{"formula": "RuO2", "sg": "Pa-3", "case": "P substituting for O, 1 in 32", "xc": "LDA", "remark": "doubtful: it includes the strain energy of another functional's geometry", "substitution energy [eV]": 3.42}